First-principles data

Within GGA-PBEsol, a neutral N-site vacancy (site 1 of 5) in Ta3W2N5 (Amm2) (50-atom host supercell) is found to have a density of states within about 0.4 eV of the Fermi energy of 0.302 states/eV per atom.
A neutral C-site vacancy (site 3 of 5) in Si6C5Ge (Pm) (24-atom host supercell) was studied in r2SCAN-L, where its density of states within about 0.4 eV of the Fermi energy equals 0.113 states/eV per atom.
Hf-site Zr in Hf2MoPt (Fm-3m) (12.5% Zr-doped) was studied in r²SCAN, where its density of states within about 0.4 eV of the Fermi energy equals 0.394 states/eV per atom.
Within HISS, Pd-site Au (14-fold site) in Mg2Pd5P2 (P4/mmm) (sublattice concentration 1/20) is found to have a density of states within about 0.4 eV of the Fermi energy of 0.172 states/eV per atom.
Ti12Zn2AlGa (Fm-3) was studied in GGA-PBEsol, where its density of states within about 0.4 eV of the Fermi energy equals 1.163 states/eV per atom and its mixing enthalpy with respect to Pm-3 Ti6ZnGa and Pm-3 Ti6ZnAl equals -0.073 meV per atom.
Within GGA-PBEsol, vanadium-site Sn in CV2 (P-3m1) (8.33% Sn-doped) (remark: doubtful: the average over energy may be far from the value at the Fermi level itself, and can even change the other way) is found to have a density of states within about 0.4 eV of the Fermi energy of 0.618 states/eV per atom.
Mg5CdLa8Ge2 (I4/mmm) was studied in GGA-PBEsol, where its density of states within about 0.4 eV of the Fermi energy equals 0.949 states/eV per atom and its mixing enthalpy with respect to P4/mmm Mg3La4Ge and P4/mmm Cd3La4Ge equals -0.039 meV per atom.
BaCo2B2 (I4/mmm) was studied in r2SCAN+rVV10, where its density of states within about 0.4 eV of the Fermi energy equals 0.380 states/eV per atom.
Within r²SCAN, TaCo7 (Fm-3m) is found to have a density of states within about 0.4 eV of the Fermi energy of 0.753 states/eV per atom, a DOS spin polarization near E_F of -69.48 % and a maximum site-projected spin moment of 2.086 μB.
Within r²SCAN, a neutral S-site vacancy (site 3 of 4) in Sn4S4Se3Te (Pm) (24-atom host supercell) is found to have a density of states within about 0.4 eV of the Fermi energy of 0.113 states/eV per atom.
Within HSE03, SrMn2Si2 (Fmmm) is found to have a density of states within about 0.4 eV of the Fermi energy of 0.311 states/eV per atom, a DOS spin polarization near E_F of -7.57 % and a maximum site-projected spin moment of 4.162 μB.
Within OFR2, neutral antisite Rh on the Si sublattice in MgRh2Si (P4/mmm) (32-atom host supercell) is found to have a density of states within about 0.4 eV of the Fermi energy of 0.400 states/eV per atom.
Within HSE, BaSrMn2O5 (P4/mmm) (remark: not the ground state) is found to have a density of states within about 0.4 eV of the Fermi energy of 0.072 states/eV per atom, a DOS spin polarization near E_F of 100 % and a maximum site-projected spin moment of 3.469 μB.
Ru-site Ni (next to 2 Mo, 5 Ru, 2 Ta and 4 W) in Ta2W2MoRu5 (P2/m) (sublattice concentration 1/15) was studied in r2SCAN+rVV10, where its density of states within about 0.4 eV of the Fermi energy equals 0.602 states/eV per atom.
Within r2SCAN-L, Ti-site Sc in Ti3Ir2Sn3 (P-62m) (sublattice concentration 1/9) is found to have a density of states within about 0.4 eV of the Fermi energy of 0.711 states/eV per atom.
Neutral antisite Sc on the Co sublattice in Sc3Co2Pd (P4/mmm) (24-atom host supercell) was studied in HSE, where its density of states within about 0.4 eV of the Fermi energy equals 0.350 states/eV per atom, its DOS spin polarization near E_F equals 34.58 %, its net spin magnetic moment per cell equals 3.364 μB and its maximum site-projected spin moment equals 1.570 μB.
Co3Ga (Pm-3m) was studied in SCAN+rVV10, where its density of states within about 0.4 eV of the Fermi energy equals 0.913 states/eV per atom, its DOS spin polarization near E_F equals -69.31 % and its maximum site-projected spin moment equals 1.540 μB.
Within HSE, Zn-site Mg (next to 4 Ru and 8 Zn) in RuAg2Zn5 (C2/m) (sublattice concentration 1/20) (remark: doubtful: the average over energy may be far from the value at the Fermi level itself, and can even change the other way) is found to have a density of states within about 0.4 eV of the Fermi energy of 0.291 states/eV per atom.
PdNi5Se8 (F-43m) was studied in mBEEF, where its density of states within about 0.4 eV of the Fermi energy equals 0.553 states/eV per atom.
Ta substituting for Mo in TiV2MoN4 (P3m1) (1 in 4) was studied in GGA-PBEsol, where its density of states within about 0.4 eV of the Fermi energy equals 0.430 states/eV per atom.
Within rev-vdW-DF2, Sc2NbPt9 (P4/mmm) is found to have a density of states within about 0.4 eV of the Fermi energy of 0.409 states/eV per atom.
Within HSE, Hg substituting for Ag (site 1 of 2) in Ag3F8 (P21/c) (16.7% Hg) is found to have a density of states within about 0.4 eV of the Fermi energy of 0.110 states/eV per atom.
Y2Pt3ZnGa4 (C222) was studied in GGA-PBEsol, where its density of states within about 0.4 eV of the Fermi energy equals 0.507 states/eV per atom.
CrIr5RhPd (P4/mmm) was studied in GGA-PBEsol, where its density of states within about 0.4 eV of the Fermi energy equals 1.010 states/eV per atom, its DOS spin polarization near E_F equals 7.63 %, its maximum site-projected spin moment equals 0.731 μB and its mixing enthalpy with respect to P4/mmm CrRh6Pd and P4/mmm CrIr6Pd equals 10.81 meV per atom.